DFT results

compound & space group & theory & effective mass of electrons [mₑ] \\
\hline
C3IN & P21/m & r2SCAN & 0.86 \\